cubic Nb6Co16Ge7 (Fm-3m) by r2SCAN => number of 4d electrons per niobium atom in filled states 4.2, centroid of the occupied Nb 4d PDOS (EF = 0) -2.53 eV, number of 3d electrons per cobalt atom in filled states 7.9, centroid of the occupied Co 3d PDOS (EF = 0) -2.34 eV, number of 4s electrons per germanium atom in filled states 1.3, centroid of the occupied Ge 4s PDOS (EF = 0) -10.35 eV
cubic Ce3IrI3 (I4132) by r2SCAN+rVV10 => number of 5p electrons per iodine atom in filled states 5.2, centroid of the occupied I 5p PDOS (EF = 0) -4.52 eV
orthorhombic SrMn2O4 (Pmmn) by r2SCAN+U => number of 3d electrons per manganese atom in filled states 4.9, band center ε_3d − E_VBM of occupied Mn states -3.34 eV, number of 2p electrons per oxygen atom in filled states 5.1, band center ε_2p − E_VBM of occupied O states -2.96 eV
tetragonal Tl2MoOF5 (I4mm) by r2SCAN+U+rVV10 => number of 2p electrons per oxygen atom in filled states 4.5, band center ε_2p − E_VBM of occupied O states -3.38 eV, number of 2p electrons per fluorine atom in filled states 5.5, band center ε_2p − E_VBM of occupied F states -3.91 eV
orthorhombic V2Ni2Ga (Cmmm) by r2SCAN => number of 4p electrons per gallium atom in filled states 2.6, centroid of the occupied Ga 4p PDOS (EF = 0) -3.76 eV
monoclinic NaAc(TeO3)2 (C2/c) by r2SCAN => number of 6d electrons per actinium atom in filled states 1.0, band center ε_6d − E_VBM of occupied Ac states -2.96 eV, number of 5f electrons per actinium atom in filled states 0.4, band center ε_5f − E_VBM of occupied Ac states -2.46 eV, number of 5s electrons per tellurium atom in filled states 1.3, band center ε_5s − E_VBM of occupied Te states -8.09 eV
Ag11Sb3 (Amm2) by r2SCAN => number of 4d electrons per silver atom in filled states 9.9, centroid of the occupied Ag 4d PDOS (EF = 0) -5.01 eV, number of 5s electrons per antimony atom in filled states 1.8, centroid of the occupied Sb 5s PDOS (EF = 0) -9.59 eV, number of 5p electrons per antimony atom in filled states 3.9, centroid of the occupied Sb 5p PDOS (EF = 0) -3.56 eV
orthorhombic Lu6Ni2Sn (Immm) by r2SCAN => number of 5s electrons per tin atom in filled states 1.3, centroid of the occupied Sn 5s PDOS (EF = 0) -8.02 eV, number of 5p electrons per tin atom in filled states 3.1, centroid of the occupied Sn 5p PDOS (EF = 0) -2.72 eV
orthorhombic TlBa2AcO5 (Cmc21) by r2SCAN => number of 6d electrons per actinium atom in filled states 1.2, band center ε_6d − E_VBM of occupied Ac states -1.78 eV, number of 5f electrons per actinium atom in filled states 0.5, band center ε_5f − E_VBM of occupied Ac states -1.36 eV, number of 2p electrons per oxygen atom in filled states 5.0, band center ε_2p − E_VBM of occupied O states -1.40 eV
hexagonal Sc3NiIr2Al3 (P-62m) by r2SCAN => number of 3p electrons per aluminum atom in filled states 2.4, centroid of the occupied Al 3p PDOS (EF = 0) -3.32 eV
tetragonal CaAu2AlSi (I-4m2) by r2SCAN => number of 5d electrons per gold atom in filled states 9.6, centroid of the occupied Au 5d PDOS (EF = 0) -5.63 eV, number of 3p electrons per aluminum atom in filled states 2.4, centroid of the occupied Al 3p PDOS (EF = 0) -4.00 eV, number of 3p electrons per silicon atom in filled states 3.2, centroid of the occupied Si 3p PDOS (EF = 0) -3.80 eV
NaTl3In2Br6 (C2/m) by r2SCAN+rVV10 => number of 4p electrons per bromine atom in filled states 5.4, band center ε_4p − E_VBM of occupied Br states -2.51 eV
santarosaite (CuB2O4) by r2SCAN => number of 3d electrons per copper atom in filled states 9.2, band center ε_3d − E_VBM of occupied Cu states -2.12 eV, number of 2p electrons per boron atom in filled states 1.0, band center ε_2p − E_VBM of occupied B states -6.40 eV, number of 2p electrons per oxygen atom in filled states 5.0, band center ε_2p − E_VBM of occupied O states -4.20 eV
orthorhombic Ti3Ga2Al3 (Pmmm) by r2SCAN => number of 3d electrons per titanium atom in filled states 3.0, centroid of the occupied Ti 3d PDOS (EF = 0) -1.59 eV, number of 4s electrons per gallium atom in filled states 1.1, centroid of the occupied Ga 4s PDOS (EF = 0) -7.05 eV, number of 4p electrons per gallium atom in filled states 2.4, centroid of the occupied Ga 4p PDOS (EF = 0) -3.44 eV
orthorhombic Co6Al5Ge (Cmmm) by r2SCAN => number of 4p electrons per germanium atom in filled states 2.9, centroid of the occupied Ge 4p PDOS (EF = 0) -5.13 eV
Sc8Ti (I4/mmm) by r2SCAN => number of 3d electrons per scandium atom in filled states 1.9, centroid of the occupied Sc 3d PDOS (EF = 0) -0.87 eV, number of 3d electrons per titanium atom in filled states 2.8, centroid of the occupied Ti 3d PDOS (EF = 0) -0.89 eV
triclinic Ge2As2O7 (P-1) by r2SCAN => number of 4p electrons per arsenic atom in filled states 1.6, band center ε_4p − E_VBM of occupied As states -3.63 eV, number of 2p electrons per oxygen atom in filled states 5.0, band center ε_2p − E_VBM of occupied O states -2.98 eV
tetragonal Cd2SbAt (I-42d) by r2SCAN+rVV10 => number of 6p electrons per astatine atom in filled states 5.6, band center ε_6p − E_VBM of occupied At states -2.66 eV
Ag2BiF6 (Pmn21) by r2SCAN => number of 4d electrons per silver atom in filled states 9.6, centroid of the occupied Ag 4d PDOS (EF = 0) -2.00 eV, number of 6s electrons per bismuth atom in filled states 1.9, centroid of the occupied Bi 6s PDOS (EF = 0) -8.29 eV, number of 6p electrons per bismuth atom in filled states 0.9, centroid of the occupied Bi 6p PDOS (EF = 0) -5.24 eV
tetragonal ordered BaIn1.5Ga0.5Al2 (P-4m2) by r2SCAN => number of 5p electrons per barium atom in filled states 5.9, centroid of the occupied Ba 5p PDOS (EF = 0) -13.93 eV, number of 5s electrons per indium atom in filled states 1.1, centroid of the occupied In 5s PDOS (EF = 0) -6.11 eV, number of 5p electrons per indium atom in filled states 2.5, centroid of the occupied In 5p PDOS (EF = 0) -2.87 eV
La4N2Te2Se (C2/m) by r2SCAN+rVV10 => number of 5d electrons per lanthanum atom in filled states 1.7, band center ε_5d − E_VBM of occupied La states -2.33 eV, number of 4f electrons per lanthanum atom in filled states 0.2, band center ε_4f − E_VBM of occupied La states -1.25 eV, number of 2p electrons per nitrogen atom in filled states 3.8, band center ε_2p − E_VBM of occupied N states -1.45 eV
monoclinic Sc2Zr3Al3 (Pm) by r2SCAN => number of 3d electrons per scandium atom in filled states 1.8, centroid of the occupied Sc 3d PDOS (EF = 0) -1.39 eV, number of 4d electrons per zirconium atom in filled states 3.2, centroid of the occupied Zr 4d PDOS (EF = 0) -1.46 eV, number of 3p electrons per aluminum atom in filled states 2.4, centroid of the occupied Al 3p PDOS (EF = 0) -2.09 eV
Zr6Ni16Ge7 (Fm-3m) by r2SCAN => number of 4d electrons per zirconium atom in filled states 3.1, centroid of the occupied Zr 4d PDOS (EF = 0) -2.48 eV, number of 3d electrons per nickel atom in filled states 8.9, centroid of the occupied Ni 3d PDOS (EF = 0) -2.17 eV, number of 4s electrons per germanium atom in filled states 1.4, centroid of the occupied Ge 4s PDOS (EF = 0) -10.05 eV
SrEuTl2 (P4/mmm) by r2SCAN => number of 5d electrons per europium atom in filled states 1.5, centroid of the occupied Eu 5d PDOS (EF = 0) -2.81 eV, number of 4f electrons per europium atom in filled states 6.9, centroid of the occupied Eu 4f PDOS (EF = 0) -0.42 eV, number of 6s electrons per thallium atom in filled states 1.5, centroid of the occupied Tl 6s PDOS (EF = 0) -6.59 eV
Cr2VMoO6 (R3) by r2SCAN+U => number of 3d electrons per chromium atom in filled states 4.1, band center ε_3d − E_VBM of occupied Cr states -3.23 eV, number of 3d electrons per vanadium atom in filled states 3.1, band center ε_3d − E_VBM of occupied V states -2.32 eV, number of 4d electrons per molybdenum atom in filled states 4.1, band center ε_4d − E_VBM of occupied Mo states -3.26 eV
GaRhO3 (Cmc21) by r2SCAN+rVV10 => number of 4s electrons per gallium atom in filled states 0.5, band center ε_4s − E_VBM of occupied Ga states -7.08 eV, number of 4p electrons per gallium atom in filled states 0.7, band center ε_4p − E_VBM of occupied Ga states -5.53 eV, number of 4d electrons per rhodium atom in filled states 7.3, band center ε_4d − E_VBM of occupied Rh states -2.31 eV
rhombohedral Zr2BBr2 (R-3m) by r2SCAN+rVV10 => number of 4d electrons per zirconium atom in filled states 2.8, centroid of the occupied Zr 4d PDOS (EF = 0) -2.88 eV, number of 2p electrons per boron atom in filled states 2.7, centroid of the occupied B 2p PDOS (EF = 0) -1.96 eV, number of 4p electrons per bromine atom in filled states 5.3, centroid of the occupied Br 4p PDOS (EF = 0) -4.79 eV
Cr2(NH3)6(NH2)3I3 (P63/mmc) by r2SCAN+rVV10 => number of 3d electrons per chromium atom in filled states 4.3, band center ε_3d − E_VBM of occupied Cr states -1.47 eV, number of 2p electrons per nitrogen atom in filled states 4.3, band center ε_2p − E_VBM of occupied N states -5.54 eV, number of 1s electrons per hydrogen atom in filled states 0.5, band center ε_1s − E_VBM of occupied H states -7.20 eV
monoclinic RbAgTc2O8 (C2/m) by r2SCAN => number of 4p electrons per rubidium atom in filled states 6.0, band center ε_4p − E_VBM of occupied Rb states -8.99 eV, number of 4d electrons per silver atom in filled states 9.8, band center ε_4d − E_VBM of occupied Ag states -1.31 eV, number of 4d electrons per technetium atom in filled states 4.2, band center ε_4d − E_VBM of occupied Tc states -5.45 eV
orthorhombic SrPd5Sn2 (Immm) by r2SCAN => number of 4d electrons per palladium atom in filled states 9.4, centroid of the occupied Pd 4d PDOS (EF = 0) -2.94 eV, number of 5s electrons per tin atom in filled states 1.5, centroid of the occupied Sn 5s PDOS (EF = 0) -7.76 eV, number of 5p electrons per tin atom in filled states 2.7, centroid of the occupied Sn 5p PDOS (EF = 0) -3.40 eV
orthorhombic VMnP (Pnma) by r2SCAN => number of 3d electrons per vanadium atom in filled states 4.1, centroid of the occupied V 3d PDOS (EF = 0) -2.35 eV, number of 3d electrons per manganese atom in filled states 5.9, centroid of the occupied Mn 3d PDOS (EF = 0) -2.53 eV, number of 3p electrons per phosphorus atom in filled states 3.8, centroid of the occupied P 3p PDOS (EF = 0) -5.48 eV
monoclinic DyTaO4 (P2/c) by r2SCAN => number of 5d electrons per dysprosium atom in filled states 1.1, band center ε_5d − E_VBM of occupied Dy states -2.86 eV, number of 5d electrons per tantalum atom in filled states 2.3, band center ε_5d − E_VBM of occupied Ta states -3.51 eV, number of 2p electrons per oxygen atom in filled states 4.9, band center ε_2p − E_VBM of occupied O states -2.16 eV